{"compound": "YCuIn", "space_group": "P31m", "system": "point defect Au_Cu (next to 3 In and 6 Y), substitution level 1/9", "method": "HSE06", "electronic DOS in a window of about ±0.4 eV centered on the Fermi energy [states/eV per atom]": 0.349}
{"compound": "Hf3TaSe8", "system": "neutral point defect Ta_Hf (site 2 of 2) in a sheet, 36-site supercell", "method": "HSE06", "electronic DOS in a window of about ±0.4 eV centered on the Fermi energy [states/eV per atom]": 0.206}
{"compound": "ordered MoGe0.75Si1.25", "space_group": "P4mm", "system": "neutral point defect V_Si (site 5 of 5), 48-site supercell", "method": "PBEsol", "electronic DOS in a window of about ±0.4 eV centered on the Fermi energy [states/eV per atom]": 0.279}
{"compound": "Ta6Mo2W3Co", "space_group": "Immm", "method": "optB88-vdW", "electronic DOS in a window of about ±0.4 eV centered on the Fermi energy [states/eV per atom]": 0.668}
{"compound": "TiPdTe4", "space_group": "P-3m1", "system": "Co substituting for Pd, 1 in 4", "method": "PBEsol", "electronic DOS in a window of about ±0.4 eV centered on the Fermi energy [states/eV per atom]": 0.554}
{"compound": "Pt4Cu", "space_group": "I4/m", "method": "r2SCAN+SOC", "electronic DOS in a window of about ±0.4 eV centered on the Fermi energy [states/eV per atom]": 0.997}
{"compound": "TiTa2Fe3", "space_group": "P4/mmm", "method": "OFR2", "electronic DOS in a window of about ±0.4 eV centered on the Fermi energy [states/eV per atom]": 0.713, "DOS spin polarization near EF [%]": 58.13, "max. atomic spin moment ms [Bohr magnetons]": 1.236}
{"compound": "CrIr3", "space_group": "Pm-3m", "system": "Ge substituting for Cr, 1 in 8", "method": "HSE06", "electronic DOS in a window of about ±0.4 eV centered on the Fermi energy [states/eV per atom]": 0.523, "DOS spin polarization near EF [%]": 36.63, "max. atomic spin moment ms [Bohr magnetons]": 3.017}